First-principles data

Formula, Space group, Method, Result
BaLaAs2Se6, "P2_1/c, monoclinic", r2SCAN+rVV10, La NQCC (absolute value) 32.2 MHz; frequency of the uppermost La NQR line 6.33 MHz
BaCaVO(PO4)2, "P2_1/c, monoclinic", r2SCAN+U, Ca NQCC (absolute value) 1.71 MHz; frequency of the uppermost Ca NQR line 0.340 MHz; zz component of the V electric-field-gradient tensor in its principal axis system 6.25 ×10²¹ V/m²; ηQ(V) 0.15; V NQCC (absolute value) 7.86 MHz; frequency of the uppermost V NQR line 1.68 MHz
ZrGe2O6, P-31m, DFT (r2SCAN), Ge NQCC (absolute value) 7.02 MHz; frequency of the uppermost Ge NQR line 1.17 MHz; zz component of the O electric-field-gradient tensor in its principal axis system -8.57 ×10²¹ V/m²; ηQ(O) 0.27; O NQCC (absolute value) 5.30 MHz; frequency of the uppermost O NQR line 1.57 MHz
Na2CoAgH6, "P-3m1, trigonal", DFT (r2SCAN), Co NQCC (absolute value) 27.8 MHz; frequency of the uppermost Co NQR line 5.96 MHz; zz component of the Ag electric-field-gradient tensor in its principal axis system -21.1 ×10²¹ V/m²; ηQ(Ag) 0.00; zz component of the H electric-field-gradient tensor in its principal axis system 0.94 ×10²¹ V/m²; ηQ(H) 0.15